Computed values

Within PBE, Pb4TeSe3 (Pm-3m) is found to have a polycrystalline shear modulus in the Voigt-Reuss-Hill approximation of 25.64 GPa, a Young's modulus (Voigt–Reuss–Hill average) of 64.47 GPa, a mixing enthalpy with respect to Fm-3m PbSe and Fm-3m PbTe of 24.96 meV atom⁻¹, a Poisson's ratio (Hill) of 0.257, a speed of sound (longitudinal, polycrystalline) of 3.156 km s⁻¹ and an aggregate shear-wave velocity VS of 1.805 km s⁻¹.